Simulation summary

* aluminium sulphide (R-3c), (10-10) face, 7.0 Å film: HSE06 hybrid DFT IP 6.94 eV
* TaNb2N3 (Cm): r2SCAN meta-GGA (remark: doubtful) DOS within ~0.2 eV of EF 0.058 states/eV per atom
* pyrolusite (manganese dioxide), neutral Mn vacancy, 24-atom cell, O-rich: DFT (PBE) (remark: doubtful: it includes the strain energy of another functional's geometry) formation energy 2.28 eV
* Hg2MgTe3 (P3m1), neutral O interstitial, 24-atom cell: DFT (PBEsol) computed gap between the highest occupied and lowest unoccupied levels 0.000 eV